DFT results

Formula; Symmetry; Theory; Remark; Result
Cd₂MnSe₃; Cc; r2SCAN; -; mean Mn spin magnetic moment including the spin polarization it induces 4.93 μ_B
Rb₂CuFeCl₆; Fm3̄m; r2SCAN+U; -; mean Fe spin magnetic moment including the spin polarization it induces 5 μ_B
Ag₃CrCl₇; Cm; r2SCAN; -; mean Cr spin magnetic moment including the spin polarization it induces 2.64 μ_B
Na₂CrVSe₄; P2/m; r2SCAN; -; "mean Cr spin magnetic moment including the spin polarization it induces 3 μ_B; mean V spin magnetic moment including the spin polarization it induces 2 μ_B"
CsTlCo2Br6; C2/c; r2SCAN+U+rVV10; -; mean Co spin magnetic moment including the spin polarization it induces 3 μ_B
Zr4Mn2In5; P2/m; r2SCAN; -; mean Mn spin magnetic moment including the spin polarization it induces 2.41 μ_B
Hf₄Co; I4/m; r2SCAN; -; mean Co spin magnetic moment including the spin polarization it induces 1.45 μ_B
TlOsBr₆; C2/c; r2SCAN+rVV10; -; mean Os spin magnetic moment including the spin polarization it induces 3 μ_B
Na₃MnBr₆; C2/c; r2SCAN+U+rVV10; -; mean Mn spin magnetic moment including the spin polarization it induces 4 μ_B
ScTiP; P4/nmm; r2SCAN; -; "mean Sc spin magnetic moment including the spin polarization it induces 0.26 μ_B; mean Ti spin magnetic moment including the spin polarization it induces 0.17 μ_B"
Cs₂VF₆; Cmcm; r2SCAN+U; -; mean V spin magnetic moment including the spin polarization it induces 1 μ_B
Fr₂VOF₄·H₂O; C2/c; r2SCAN+U; -; mean V spin magnetic moment including the spin polarization it induces 1 μ_B
Sr₄AlRuO₈; Cmmm; r2SCAN; -; mean Ru spin magnetic moment including the spin polarization it induces 2.92 μ_B
Ba4Nd2Cu2O9; P-4n2; r2SCAN; -; mean Cu spin magnetic moment including the spin polarization it induces 0.67 μ_B
ZnCoF₄; C2/c; r2SCAN+U; -; mean Co spin magnetic moment including the spin polarization it induces 3 μ_B
Cu6ScO8; Fm-3m; r2SCAN; -; mean Cu spin magnetic moment including the spin polarization it induces 0.59 μ_B
Mo2Co; I4/mcm; r2SCAN; With all its spins parallel, the crystal lies 12 meV per spin above this order in r2SCAN, which is far less than in the model. So its spins don't follow the model, and none of these values can be relied on; mean Co spin magnetic moment including the spin polarization it induces 0.78 μ_B
NaCaMgFeSi₄O₁₂; C2; r2SCAN+U; -; mean Fe spin magnetic moment including the spin polarization it induces 5 μ_B
Mn₃Pt; P6₃/mmc; r2SCAN; -; mean Mn spin magnetic moment including the spin polarization it induces 3.95 μ_B
AgIrF5; C2/c; r2SCAN; -; mean Ir spin magnetic moment including the spin polarization it induces 1 μ_B
LiSrMnCl₆; C2; r2SCAN+U+rVV10; -; mean Mn spin magnetic moment including the spin polarization it induces 4 μ_B
NbV2Ga; P4/mmm; r2SCAN; With all its spins parallel, the crystal lies 107 meV per spin above this order in r2SCAN, which is far less than in the model. So its spins don't follow the model, and none of these values can be relied on; mean V spin magnetic moment including the spin polarization it induces 1.69 μ_B
SrMnSbO₆; P312; r2SCAN; -; mean Mn spin magnetic moment including the spin polarization it induces 1.99 μ_B
CaRh2Cu4; I4/mmm; r2SCAN; -; mean Rh spin magnetic moment including the spin polarization it induces 0.58 μ_B
Sr₂La₆Cu₃IrO₁₆; C2/m; r2SCAN; -; mean Ir spin magnetic moment including the spin polarization it induces 1.06 μ_B
K₃Mo₂Br₉; P6₃/m; r2SCAN+U+rVV10; -; mean Mo spin magnetic moment including the spin polarization it induces 3 μ_B
VCrRuSi; F4̄3m; r2SCAN; -; "mean V spin magnetic moment including the spin polarization it induces 0.53 μ_B; mean Cr spin magnetic moment including the spin polarization it induces 1.53 μ_B"
CrAsS; Pca21; r2SCAN; -; mean Cr spin magnetic moment including the spin polarization it induces 3 μ_B
SrBiMn2O6; I4mm; r2SCAN; -; mean Mn spin magnetic moment including the spin polarization it induces 3.49 μ_B
MnTiGeO₆; P4₂nm; r2SCAN+U; -; mean Mn spin magnetic moment including the spin polarization it induces 3 μ_B
Ba₂YHfO₆; Fm3̄m; r2SCAN; -; mean O spin magnetic moment including the spin polarization it induces 0.17 μ_B
TcHBrCl₆; P1; r2SCAN+rVV10; -; mean Tc spin magnetic moment including the spin polarization it induces 3 μ_B